Task: estimate the r²SCAN result for In on Ga's site at the Ga core of the 90° Shockley partial in GaP in F-43m, #216 (Burgers vector 1/6⟨112⟩, line along ⟨110⟩, glide plane (111), core structure: glide set, with the double-period reconstruction, one defect per 15.4 Å of line) (remark: this method missed its lab check in Si).
Answer: dislocation binding energy for a Fermi level 0.45 eV above the valence band maximum, positive if attractive 0.34 eV and dislocation binding energy for a Fermi level 1.27 eV above the valence band maximum, positive if attractive 0.32 eV

Q: What does HSE06 on r2SCAN geometries give for Ge on As's site at the As core of the 90° Shockley partial in GaAs in F-43m, #216 (Burgers vector 1/6⟨112⟩, line along ⟨110⟩, glide plane (111), core structure: glide set, with the double-period reconstruction, one defect per 16.0 Å of line) (remark: the same calculation in r2SCAN missed its lab check in Si; includes the potential of a charged line, which depends on the cell)?
A: The defect–dislocation interaction energy at defect charge q = -1, with attraction counted as positive is 0.95 eV.

Q: What does GGA-PBEsol give for interstitial Ta at the ⟨100⟩ edge dislocation in Ta in Im-3m, #229 (b = ⟨100⟩, line direction ⟨011⟩, slip plane (011), defect spacing of 9.3 Å along the line) (remark: the same calculation in r2SCAN missed its lab check; may not be converged with the cell's size)?
A: The binding energy to the dislocation (positive = attractive) is 5.30 eV.

Q: What does dielectric-dependent r2SCAN hybrid on r2SCAN geometries give for interstitial O at the perfect screw dislocation in Ge in Fd-3m (Burgers vector 1/2⟨110⟩, line along ⟨110⟩, core structure: glide set, reconstructed with a double period, one defect per 16.1 Å of line) (remark: the same calculation in r2SCAN missed its lab check in Si; an electronic state is unsure)?
A: The defect–dislocation interaction energy at defect charge q = 0, with attraction counted as positive is 1.31 eV.

Task: estimate the HSE06 on r2SCAN geometries result for Ge on Si's site at the Si core of the Frank partial of vacancy type in SiC in P6₃mc, #186 (4H polytype, b = 1/4[0001], line direction ⟨11-20⟩, fault plane (0001), lowest-energy core found, one defect every 12.3 Å along the line) (remark: the same calculation in r2SCAN missed its lab check in Si).
Answer: dislocation binding energy for a Fermi level 0.59 eV above the valence band maximum, positive if attractive 0.62 eV and dislocation binding energy for a Fermi level 2.27 eV above the valence band maximum, positive if attractive 0.41 eV

Q: What does dielectric-dependent r2SCAN hybrid on r2SCAN geometries give for P on Sb's site at the Sb core of the 30° Shockley partial in GaSb in F-43m (Burgers vector 1/6⟨112⟩, line along ⟨110⟩, glide plane (111), core structure: glide set, with its core atoms paired along the line, one defect per 17.3 Å of line) (remark: the same calculation in r2SCAN missed its lab check in Si; an electronic state is unsure)?
A: The defect–dislocation interaction energy at defect charge q = 0, with attraction counted as positive is 0.28 eV.

Task: estimate the r²SCAN result for Na on Al's site at the threading screw (c-type) dislocation in AlN in P6₃mc, #186 (Burgers vector b = [0001], ξ ∥ [0001], most stable core structure found, defect spacing of 10.0 Å along the dislocation line) (remark: this method missed its lab check in Si).
Answer: defect–dislocation interaction energy at defect charge q = -2, with attraction counted as positive 3.64 eV, defect–dislocation interaction energy at defect charge q = +1, with attraction counted as positive 5.83 eV, defect–dislocation interaction energy at defect charge q = 0, with attraction counted as positive 4.94 eV and defect–dislocation interaction energy at defect charge q = -1, with attraction counted as positive 4.45 eV

Q: What does r²SCAN give for interstitial Be at the perfect basal screw dislocation in GaN in P63mc (Burgers vector 1/3⟨11-20⟩, line along ⟨11-20⟩, core structure: shuffle set, in the middle of a six-membered ring, one defect per 12.7 Å of line) (remark: this method missed its lab check in Si; the core shifts or is rebuilt, so it depends on the defects' spacing)?
A: The dislocation binding energy for a Fermi level 0.16 eV above the valence band maximum, positive if attractive is 2.24 eV and the dislocation binding energy for a Fermi level 2.15 eV above the valence band maximum, positive if attractive is 3.66 eV.

Q: What does dielectric-dependent r2SCAN hybrid on r2SCAN geometries give for Be on Al's site at the As core of the 90° Shockley partial in AlAs in F-43m, #216 (Burgers vector 1/6⟨112⟩, line along ⟨110⟩, glide plane (111), core structure: glide set, with the double-period reconstruction, one defect per 16.1 Å of line) (remark: the same calculation in r2SCAN missed its lab check in Si; includes the potential of a charged line, which depends on the cell)?
A: The defect–dislocation interaction energy at defect charge q = -1, with attraction counted as positive is 0.57 eV.

Q: What does r²SCAN give for Ga on Si's site at the perfect screw dislocation in Si in Fd-3m, #227 (Burgers vector 1/2⟨110⟩, line along ⟨110⟩, core structure: glide set, reconstructed with a double period, one defect per 15.4 Å of line) (remark: this method missed its lab check)?
A: The dislocation binding energy for a Fermi level 0.21 eV above the valence band maximum, positive if attractive is 0.24 eV and the dislocation binding energy for a Fermi level 0.57 eV above the valence band maximum, positive if attractive is 0.24 eV.

Task: estimate the r²SCAN result for P on B's site at the As core of the 30° Shockley partial in BAs in F-43m, #216 (Burgers vector 1/6⟨112⟩, line along ⟨110⟩, glide plane (111), core structure: glide set, with its core atoms paired along the line, one defect per 13.5 Å of line) (remark: this method missed its lab check in Si).
Answer: defect–dislocation interaction energy at defect charge q = +1, with attraction counted as positive 1.04 eV and defect–dislocation interaction energy at defect charge q = 0, with attraction counted as positive 1.85 eV

Q: What does dielectric-dependent r2SCAN hybrid on r2SCAN geometries give for W on C's site at the Lomer edge dislocation in C in Fd-3m, #227 (Burgers vector 1/2⟨110⟩, line along ⟨110⟩, glide plane (001), core structure: 5/7 ring, one defect per 10.1 Å of line) (remark: the same calculation in r2SCAN missed its lab check in Si; the crystal between the cell's cores is strongly sheared)?
A: The defect–dislocation interaction energy at defect charge q = 0, with attraction counted as positive is 8.06 eV.

Q: What does HSE06 on r2SCAN geometries give for Fe on In's site at the P core of the 30° Shockley partial in InP in F-43m, #216 (Burgers vector 1/6⟨112⟩, line along ⟨110⟩, glide plane (111), core structure: glide set, with its core atoms paired along the line, one defect per 16.7 Å of line) (remark: the same calculation in r2SCAN missed its lab check in Si; includes the potential of a charged line, which depends on the cell)?
A: The defect–dislocation interaction energy at defect charge q = -1, with attraction counted as positive is 0.36 eV.

Task: estimate the RPBE on PBEsol geometries result for Ni on Au's site at the 1/2⟨110⟩ edge dislocation in Au in Fm-3m (Burgers vector 1/2⟨110⟩, line along ⟨112⟩, glide plane (111), one defect per 10.0 Å of line) (remark: the same calculation in r2SCAN missed its lab check in other metals).
Answer: binding energy to the dislocation (positive = attractive) 0.08 eV

Q: What does RPBE on PBEsol geometries give for V on Nb's site at the 1/2⟨111⟩ screw dislocation in Nb in Im-3m, #229 (b = 1/2⟨111⟩, ξ ∥ ⟨111⟩, defect repeated periodically every 8.5 Å along the line) (remark: the same calculation in r2SCAN missed its lab check in other metals)?
A: The binding energy to the dislocation (positive = attractive) is 0.04 eV.

Task: estimate the r2SCAN on PBEsol geometries result for Re on W's site at the 1/2⟨111⟩ 71° mixed dislocation in W in Im-3m, #229 (1/2⟨111⟩(110) slip system, dislocation line along ⟨111⟩, one defect every 8.2 Å along the dislocation) (remark: this method missed its lab check).
Answer: binding energy to the dislocation (positive = attractive) 0.50 eV

Task: estimate the RPBE on PBEsol geometries result for interstitial F at the 1/2⟨110⟩ edge dislocation in Ag in Fm-3m, #225 (1/2⟨110⟩(111) slip system, dislocation line along ⟨112⟩, one defect every 9.9 Å along the dislocation) (remark: the same calculation in r2SCAN missed its lab check).
Answer: binding energy to the dislocation (positive = attractive) 0.61 eV

Q: What does r²SCAN give for Cl on Te's site at the Te core of the 30° Shockley partial in ZnTe in F-43m, #216 (dislocation with b = 1/6⟨112⟩ and u = ⟨110⟩ on the (111) slip plane, lowest-energy core found, one defect per 17.3 Å of dislocation) (remark: this method missed its lab check in Si; includes the potential of a charged line, which depends on the cell)?
A: The defect–dislocation interaction energy at defect charge q = +1, with attraction counted as positive is 1.32 eV.